First-principles data

| Compound | Symmetry | experimental value | Method | Result |
|---|---|---|---|---|
| pyrite-type CdSe2 | - | - | Boltzmann equation in r2SCAN+rVV10 | fraction of the phonon thermal conductivity carried by interband tunneling at 300 K (r2SCAN BTE) 13.01 %; κ_ph anisotropy ratio (max/min, 300 K, r2SCAN-BTE) 1.00; minimum over directions of the lattice thermal conductivity κ_l at 300 K from r2SCAN Boltzmann transport 1.71 W m⁻¹ K⁻¹; r2SCAN BTE mode-averaged phonon linewidth normalized by frequency at 300 K 4.30 %; average lattice thermal conductivity at 300 K from the Boltzmann transport equation with r2SCAN 1.71 W m⁻¹ K⁻¹ |
| Cu1 In1 S1 Se1 | I212121 | - | Boltzmann equation in r2SCAN | fraction of the phonon thermal conductivity carried by interband tunneling at 300 K (r2SCAN BTE) 1.69 %; κ_ph anisotropy ratio (max/min, 300 K, r2SCAN-BTE) 1.06; smallest principal value of the lattice thermal conductivity tensor at 300 K calculated with the r²SCAN functional 6.12 W m⁻¹ K⁻¹; r2SCAN BTE mode-averaged phonon linewidth normalized by frequency at 300 K 2.88 %; average lattice thermal conductivity at 300 K from the Boltzmann transport equation with r2SCAN 6.32 W m⁻¹ K⁻¹ |
| PbAl2O4 | Ama2 | - | Boltzmann equation in r2SCAN | fraction of the phonon thermal conductivity carried by interband tunneling at 300 K (r2SCAN BTE) 16.27 %; κ_ph anisotropy ratio (max/min, 300 K, r2SCAN-BTE) 1.58; smallest principal value of the lattice thermal conductivity tensor at 300 K calculated with the r²SCAN functional 1.85 W m⁻¹ K⁻¹; r2SCAN BTE mode-averaged phonon linewidth normalized by frequency at 300 K 2.85 %; average lattice thermal conductivity at 300 K from the Boltzmann transport equation with r2SCAN 2.27 W m⁻¹ K⁻¹ |
| Al2 C1 S1 | I-42d | - | Boltzmann equation in r2SCAN | fraction of the phonon thermal conductivity carried by interband tunneling at 300 K (r2SCAN BTE) 0.40 %; κ_ph anisotropy ratio (max/min, 300 K, r2SCAN-BTE) 1.12; minimum over directions of the lattice thermal conductivity κ_l at 300 K from r2SCAN Boltzmann transport 62.12 W m⁻¹ K⁻¹; r2SCAN BTE mode-averaged phonon linewidth normalized by frequency at 300 K 0.29 %; average lattice thermal conductivity at 300 K from the Boltzmann transport equation with r2SCAN 64.55 W m⁻¹ K⁻¹; direction-averaged κ_L (r2SCAN, 300 K, 20 nm grains) 11.7 W m⁻¹ K⁻¹ |
| brizziite (sodium antimonate) | - | - | Boltzmann equation in r2SCAN | fraction of the phonon thermal conductivity carried by interband tunneling at 300 K (r2SCAN BTE) 2.27 %; κ_ph anisotropy ratio (max/min, 300 K, r2SCAN-BTE) 3.82; minimum over directions of the lattice thermal conductivity κ_l at 300 K from r2SCAN Boltzmann transport 3.14 W m⁻¹ K⁻¹; r2SCAN BTE mode-averaged phonon linewidth normalized by frequency at 300 K 1.34 %; average κ_L (r2SCAN, 300 K) 9.04 W m⁻¹ K⁻¹ |
| LaZnPO | P4/nmm | - | Boltzmann equation in r2SCAN | fraction of the phonon thermal conductivity carried by interband tunneling at 300 K (r2SCAN BTE) 2.00 %; κ_ph anisotropy ratio (max/min, 300 K, r2SCAN-BTE) 2.68; minimum over directions of the lattice thermal conductivity κ_l at 300 K from r2SCAN Boltzmann transport 3.74 W m⁻¹ K⁻¹; r2SCAN BTE mode-averaged phonon linewidth normalized by frequency at 300 K 2.00 %; average lattice thermal conductivity at 300 K from the Boltzmann transport equation with r2SCAN 7.94 W m⁻¹ K⁻¹; direction-averaged κ_L (r2SCAN, 300 K, 20 nm grains) 3.47 W m⁻¹ K⁻¹ |
| scheelite strontium tungstate | I41/a | thermal conductivity = 3 W/(m K) (single crystal, 298 K) | Boltzmann equation in r2SCAN | fraction of the phonon thermal conductivity carried by interband tunneling at 300 K (r2SCAN BTE) 8.04 %; κ_ph anisotropy ratio (max/min, 300 K, r2SCAN-BTE) 1.05; minimum over directions of the lattice thermal conductivity κ_l at 300 K from r2SCAN Boltzmann transport 3.02 W m⁻¹ K⁻¹; r2SCAN BTE mode-averaged phonon linewidth normalized by frequency at 300 K 2.24 %; average κ_L (r2SCAN, 300 K) 3.12 W m⁻¹ K⁻¹ |
| Ca2 N4 Sr1 U1 | Fmm2 | - | Boltzmann equation in r2SCAN | fraction of the phonon thermal conductivity carried by interband tunneling at 300 K (r2SCAN BTE) 4.17 %; κ_ph anisotropy ratio (max/min, 300 K, r2SCAN-BTE) 1.31; minimum over directions of the lattice thermal conductivity κ_l at 300 K from r2SCAN Boltzmann transport 5.87 W m⁻¹ K⁻¹; r2SCAN BTE mode-averaged phonon linewidth normalized by frequency at 300 K 2.38 %; average κ_L (r2SCAN, 300 K) 6.53 W m⁻¹ K⁻¹ |
| Cd2 P1 Sb3 Sn2 | C2 | - | Boltzmann equation in r2SCAN+rVV10 | fraction of the phonon thermal conductivity carried by interband tunneling at 300 K (r2SCAN BTE) 1.38 %; r2SCAN BTE mode-averaged phonon linewidth normalized by frequency at 300 K 1.64 % |
| Ga1 Te5 Y5 | C2/m | - | Boltzmann equation in r2SCAN | fraction of the phonon thermal conductivity carried by interband tunneling at 300 K (r2SCAN BTE) 3.58 %; r2SCAN BTE mode-averaged phonon linewidth normalized by frequency at 300 K 0.96 % |
| Al1 B1 Mg1 O4 | Pnma | - | Boltzmann equation in r2SCAN+rVV10 | fraction of the phonon thermal conductivity carried by interband tunneling at 300 K (r2SCAN BTE) 2.63 %; κ_ph anisotropy ratio (max/min, 300 K, r2SCAN-BTE) 1.95; minimum over directions of the lattice thermal conductivity κ_l at 300 K from r2SCAN Boltzmann transport 12.83 W m⁻¹ K⁻¹; r2SCAN BTE mode-averaged phonon linewidth normalized by frequency at 300 K 0.90 %; r²SCAN+rVV10 κ_l,avg at T = 300 K 20.59 W m⁻¹ K⁻¹ |
| Ge1 Si3 Te4 | R3m | - | Boltzmann equation in r2SCAN+rVV10 | fraction of the phonon thermal conductivity carried by interband tunneling at 300 K (r2SCAN BTE) 4.43 %; r2SCAN+vdW average phonon linewidth-to-frequency ratio at 300 K 1.7 % |
| Al1 Ga3 N4 | Pm | - | Boltzmann equation in r2SCAN | fraction of the phonon thermal conductivity carried by interband tunneling at 300 K (r2SCAN BTE) 0.00 %; κ_ph anisotropy ratio (max/min, 300 K, r2SCAN-BTE) 1.30; minimum over directions of the lattice thermal conductivity κ_l at 300 K from r2SCAN Boltzmann transport 126.53 W m⁻¹ K⁻¹; r2SCAN BTE mode-averaged phonon linewidth normalized by frequency at 300 K 0.30 %; average lattice thermal conductivity at 300 K from the Boltzmann transport equation with r2SCAN 141.30 W m⁻¹ K⁻¹ |
| scheelite-type barium molybdate | - | - | Boltzmann equation in r2SCAN | fraction of the phonon thermal conductivity carried by interband tunneling at 300 K (r2SCAN BTE) 8.97 %; κ_ph anisotropy ratio (max/min, 300 K, r2SCAN-BTE) 1.24; minimum over directions of the lattice thermal conductivity κ_l at 300 K from r2SCAN Boltzmann transport 2.22 W m⁻¹ K⁻¹; r2SCAN BTE mode-averaged phonon linewidth normalized by frequency at 300 K 2.38 %; average κ_L (r2SCAN, 300 K) 2.57 W m⁻¹ K⁻¹ |
| clinopyroxene ZnSiO3 | C2/c | - | Boltzmann equation in r2SCAN | fraction of the phonon thermal conductivity carried by interband tunneling at 300 K (r2SCAN BTE) 15.84 %; κ_ph anisotropy ratio (max/min, 300 K, r2SCAN-BTE) 2.56; smallest principal value of the lattice thermal conductivity tensor at 300 K calculated with the r²SCAN functional 2.33 W m⁻¹ K⁻¹; r2SCAN BTE mode-averaged phonon linewidth normalized by frequency at 300 K 2.96 %; average lattice thermal conductivity at 300 K from the Boltzmann transport equation with r2SCAN 3.56 W m⁻¹ K⁻¹ |
| Hf3 Lu4 O12 | P-1 | - | Boltzmann equation in r2SCAN | fraction of the phonon thermal conductivity carried by interband tunneling at 300 K (r2SCAN BTE) 20.69 %; lattice thermal conductivity anisotropy κ_max/κ_min at 300 K (r2SCAN) 1.47; smallest principal value of the lattice thermal conductivity tensor at 300 K calculated with the r²SCAN functional 2.56 W m⁻¹ K⁻¹; mean relative phonon linewidth at 300 K (r2SCAN) 2.7 %; average lattice thermal conductivity at 300 K from the Boltzmann transport equation with r2SCAN 3.11 W m⁻¹ K⁻¹ |
| SrMo2O4(PO4)2 | P21/c | - | Boltzmann equation in r2SCAN | fraction of the phonon thermal conductivity carried by interband tunneling at 300 K (r2SCAN BTE) 18.43 %; κ_ph anisotropy ratio (max/min, 300 K, r2SCAN-BTE) 2.16; minimum over directions of the lattice thermal conductivity κ_l at 300 K from r2SCAN Boltzmann transport 1.39 W m⁻¹ K⁻¹; r2SCAN BTE mode-averaged phonon linewidth normalized by frequency at 300 K 2.26 %; average κ_L (r2SCAN, 300 K) 1.95 W m⁻¹ K⁻¹ |
| Ho6WO12 | R-3 | - | Boltzmann equation in r2SCAN | fraction of the phonon thermal conductivity carried by interband tunneling at 300 K (r2SCAN BTE) 10.95 %; κ_ph anisotropy ratio (max/min, 300 K, r2SCAN-BTE) 1.30; minimum over directions of the lattice thermal conductivity κ_l at 300 K from r2SCAN Boltzmann transport 3.78 W m⁻¹ K⁻¹; r2SCAN BTE mode-averaged phonon linewidth normalized by frequency at 300 K 2.40 %; average lattice thermal conductivity at 300 K from the Boltzmann transport equation with r2SCAN 4.16 W m⁻¹ K⁻¹; direction-averaged κ_L (r2SCAN, 300 K, 20 nm grains) 1.95 W m⁻¹ K⁻¹ |
| La1 O6 Rh1 Te1 | P-31c | - | Boltzmann equation in r2SCAN+rVV10 | fraction of the phonon thermal conductivity carried by interband tunneling at 300 K (r2SCAN BTE) 4.33 %; κ_ph anisotropy ratio (max/min, 300 K, r2SCAN-BTE) 1.36; minimum over directions of the lattice thermal conductivity κ_l at 300 K from r2SCAN Boltzmann transport 6.09 W m⁻¹ K⁻¹; r2SCAN BTE mode-averaged phonon linewidth normalized by frequency at 300 K 0.95 %; average lattice thermal conductivity at 300 K from the Boltzmann transport equation with r2SCAN 7.57 W m⁻¹ K⁻¹ |
| Ir2 O6 Y1 | P-31m | - | Boltzmann equation in r2SCAN | fraction of the phonon thermal conductivity carried by interband tunneling at 300 K (r2SCAN BTE) 2.00 %; mean relative phonon linewidth at 300 K (r2SCAN) 1.0 % |
| Ag1 Cu2 S4 Ta1 | P-42m | - | Boltzmann equation in r2SCAN | fraction of the phonon thermal conductivity carried by interband tunneling at 300 K (r2SCAN BTE) 2.41 %; κ_ph anisotropy ratio (max/min, 300 K, r2SCAN-BTE) 1.39; minimum over directions of the lattice thermal conductivity κ_l at 300 K from r2SCAN Boltzmann transport 2.69 W m⁻¹ K⁻¹; r2SCAN BTE mode-averaged phonon linewidth normalized by frequency at 300 K 3.10 %; average κ_L (r2SCAN, 300 K) 3.39 W m⁻¹ K⁻¹ |
| Al4 Cd1 O7 | C2/c | - | Boltzmann equation in r2SCAN | fraction of the phonon thermal conductivity carried by interband tunneling at 300 K (r2SCAN BTE) 6.98 %; κ_ph anisotropy ratio (max/min, 300 K, r2SCAN-BTE) 1.40; minimum over directions of the lattice thermal conductivity κ_l at 300 K from r2SCAN Boltzmann transport 7.43 W m⁻¹ K⁻¹; mean relative phonon linewidth at 300 K (r2SCAN) 1.2 %; average κ_L (r2SCAN, 300 K) 8.43 W m⁻¹ K⁻¹ |
| beta-NaFeO2-type cadmium germanium nitride | - | - | Boltzmann equation in r2SCAN+rVV10 | fraction of the phonon thermal conductivity carried by interband tunneling at 300 K (r2SCAN BTE) 0.00 %; κ_ph anisotropy ratio (max/min, 300 K, r2SCAN-BTE) 1.23; minimum over directions of the lattice thermal conductivity κ_l at 300 K from r2SCAN Boltzmann transport 23.55 W m⁻¹ K⁻¹; r2SCAN BTE mode-averaged phonon linewidth normalized by frequency at 300 K 0.70 %; average lattice thermal conductivity at 300 K from the Boltzmann transport equation with r2SCAN 26.85 W m⁻¹ K⁻¹ |
| Ge3 O8 Zn2 | P4332 | - | Boltzmann equation in r2SCAN | fraction of the phonon thermal conductivity carried by interband tunneling at 300 K (r2SCAN BTE) 4.70 %; κ_ph anisotropy ratio (max/min, 300 K, r2SCAN-BTE) 1.00; minimum over directions of the lattice thermal conductivity κ_l at 300 K from r2SCAN Boltzmann transport 10.88 W m⁻¹ K⁻¹; r2SCAN BTE mode-averaged phonon linewidth normalized by frequency at 300 K 1.44 %; average lattice thermal conductivity at 300 K from the Boltzmann transport equation with r2SCAN 10.88 W m⁻¹ K⁻¹; direction-averaged κ_L (r2SCAN, 300 K, 20 nm grains) 2.31 W m⁻¹ K⁻¹ |
| Ga2GeSe | I-42d | - | Boltzmann equation in r2SCAN+rVV10 | fraction of the phonon thermal conductivity carried by interband tunneling at 300 K (r2SCAN BTE) 2.00 %; κ_ph anisotropy ratio (max/min, 300 K, r2SCAN-BTE) 1.05; minimum over directions of the lattice thermal conductivity κ_l at 300 K from r2SCAN Boltzmann transport 10.31 W m⁻¹ K⁻¹; r2SCAN BTE mode-averaged phonon linewidth normalized by frequency at 300 K 1.10 %; r²SCAN+rVV10 κ_l,avg at T = 300 K 10.65 W m⁻¹ K⁻¹ |
| Zn3BeSe4 | P-43m | - | Boltzmann equation in r2SCAN | fraction of the phonon thermal conductivity carried by interband tunneling at 300 K (r2SCAN BTE) 0.95 %; κ_ph anisotropy ratio (max/min, 300 K, r2SCAN-BTE) 1.00; minimum over directions of the lattice thermal conductivity κ_l at 300 K from r2SCAN Boltzmann transport 15.97 W m⁻¹ K⁻¹; r2SCAN BTE mode-averaged phonon linewidth normalized by frequency at 300 K 0.67 %; average κ_L (r2SCAN, 300 K) 16.0 W m⁻¹ K⁻¹ |
| Zn2Te3O8 | C2/c | - | Boltzmann equation in r2SCAN | fraction of the phonon thermal conductivity carried by interband tunneling at 300 K (r2SCAN BTE) 24.45 %; κ_ph anisotropy ratio (max/min, 300 K, r2SCAN-BTE) 1.50; smallest principal value of the lattice thermal conductivity tensor at 300 K calculated with the r²SCAN functional 1.51 W m⁻¹ K⁻¹; r2SCAN BTE mode-averaged phonon linewidth normalized by frequency at 300 K 3.68 %; average lattice thermal conductivity at 300 K from the Boltzmann transport equation with r2SCAN 1.81 W m⁻¹ K⁻¹ |
| Bi2 Ca1 O6 | P-31m | - | Boltzmann equation in r2SCAN | fraction of the phonon thermal conductivity carried by interband tunneling at 300 K (r2SCAN BTE) 3.04 %; lattice thermal conductivity anisotropy κ_max/κ_min at 300 K (r2SCAN) 2.21; smallest principal value of the lattice thermal conductivity tensor at 300 K calculated with the r²SCAN functional 3.73 W m⁻¹ K⁻¹; mean relative phonon linewidth at 300 K (r2SCAN) 1.5 %; average lattice thermal conductivity at 300 K from the Boltzmann transport equation with r2SCAN 6.72 W m⁻¹ K⁻¹ |
| In4 P4 S1 Zn1 | R3m | - | Boltzmann equation in r2SCAN+rVV10 | fraction of the phonon thermal conductivity carried by interband tunneling at 300 K (r2SCAN BTE) 0.81 %; κ_ph anisotropy ratio (max/min, 300 K, r2SCAN-BTE) 1.10; minimum over directions of the lattice thermal conductivity κ_l at 300 K from r2SCAN Boltzmann transport 11.58 W m⁻¹ K⁻¹; r2SCAN BTE mode-averaged phonon linewidth normalized by frequency at 300 K 1.48 %; average lattice thermal conductivity at 300 K from the Boltzmann transport equation with r2SCAN 11.95 W m⁻¹ K⁻¹; direction-averaged lattice thermal conductivity κ_L for 20 nm grains at 300 K from dispersion-corrected r2SCAN 2.44 W m⁻¹ K⁻¹ |
| orthorhombic SiSe2 | Ibam | - | Boltzmann equation in r2SCAN+rVV10 | fraction of the phonon thermal conductivity carried by interband tunneling at 300 K (r2SCAN BTE) 2.52 %; κ_ph anisotropy ratio (max/min, 300 K, r2SCAN-BTE) 21.00; minimum over directions of the lattice thermal conductivity κ_l at 300 K from r2SCAN Boltzmann transport 0.70 W m⁻¹ K⁻¹; r2SCAN BTE mode-averaged phonon linewidth normalized by frequency at 300 K 1.77 %; r²SCAN+rVV10 κ_l,avg at T = 300 K 5.41 W m⁻¹ K⁻¹ |
| orthorhombic sodium tantalate | Pnma | - | Boltzmann equation in r2SCAN | fraction of the phonon thermal conductivity carried by interband tunneling at 300 K (r2SCAN BTE) 17.21 %; κ_ph anisotropy ratio (max/min, 300 K, r2SCAN-BTE) 1.09; smallest principal value of the lattice thermal conductivity tensor at 300 K calculated with the r²SCAN functional 4.28 W m⁻¹ K⁻¹; r2SCAN BTE mode-averaged phonon linewidth normalized by frequency at 300 K 3.27 %; average lattice thermal conductivity at 300 K from the Boltzmann transport equation with r2SCAN 4.52 W m⁻¹ K⁻¹ |
| CdZn2O3 | Cc | - | Boltzmann equation in r2SCAN | fraction of the phonon thermal conductivity carried by interband tunneling at 300 K (r2SCAN BTE) 2.11 %; κ_ph anisotropy ratio (max/min, 300 K, r2SCAN-BTE) 1.19; minimum over directions of the lattice thermal conductivity κ_l at 300 K from r2SCAN Boltzmann transport 9.23 W m⁻¹ K⁻¹; r2SCAN BTE mode-averaged phonon linewidth normalized by frequency at 300 K 1.04 %; average κ_L (r2SCAN, 300 K) 10.2 W m⁻¹ K⁻¹ |